L11 NiCu (R-3m), (10-10) surface, 4.3 Å film
functional: r2SCAN
surface energy: 2.25 J/m2

vacancy-ordered double perovskite Cs2TeCl6(1 1 1), film 12.1 angstroms in thickness
functional: PBEsol+D3
remark: doubtful: it includes the strain energy of another functional's geometry
surface energy: 0.17 J/m2